Calculated properties

r2SCAN gives tetragonal ordered Hf0.2Zr0.8C in I4/mmm an elastic constant (C11) of 467 GPa, an elastic constant (C12) of 124 GPa, an elastic constant (C13) of 109 GPa, an elastic constant (C33) of 483 GPa, an elastic constant (C44) of 169 GPa and an elastic constant (C66) of 187 GPa.
r2SCAN predicts that orthorhombic Ir3Fe in Cmmm has an elastic constant (C11) of 549 GPa, an elastic constant (C12) of 241 GPa, an elastic constant (C13) of 124 GPa, an elastic constant (C22) of 480 GPa, an elastic constant (C23) of 240 GPa and an elastic constant (C33) of 583 GPa.
r2SCAN gives monoclinic PtPd6Ti2 in C2/m an elastic constant (C11) of 288 GPa, an elastic constant (C12) of 168 GPa, an elastic constant (C13) of 135 GPa, an elastic constant (C22) of 249 GPa, an elastic constant (C23) of 179 GPa and an elastic constant (C33) of 292 GPa.
r2SCAN gives Dy2AlGe2 in P4/mbm an elastic constant (C11) of 131 GPa, an elastic constant (C12) of 57.0 GPa, an elastic constant (C13) of 64.4 GPa, an elastic constant (C33) of 158 GPa, an elastic constant (C44) of 86.9 GPa and an elastic constant (C66) of 47.0 GPa.
r2SCAN+rVV10 gives orthorhombic GaAuTe2 in Ibam an elastic constant (C11) of 78.9 GPa, an elastic constant (C12) of 22.3 GPa, an elastic constant (C13) of 18.5 GPa, an elastic constant (C22) of 26.1 GPa, an elastic constant (C23) of 10.8 GPa and an elastic constant (C33) of 55.5 GPa.
r2SCAN gives tetragonal InRh2Ti2 in P4/mbm an elastic constant (C11) of 241 GPa, an elastic constant (C12) of 140 GPa, an elastic constant (C13) of 113 GPa, an elastic constant (C33) of 274 GPa, an elastic constant (C44) of 47.0 GPa and an elastic constant (C66) of 54.5 GPa.
r2SCAN predicts that tetragonal ordered Pt3Ga0.5Al0.5 in P4/mmm has an elastic constant (C11) of 338 GPa, an elastic constant (C12) of 197 GPa, an elastic constant (C13) of 196 GPa, an elastic constant (C33) of 338 GPa, an elastic constant (C44) of 107 GPa and an elastic constant (C66) of 111 GPa.
r2SCAN predicts that monoclinic Cu2La3Si4 in C2/m has an elastic constant (C46) of -3.5 GPa.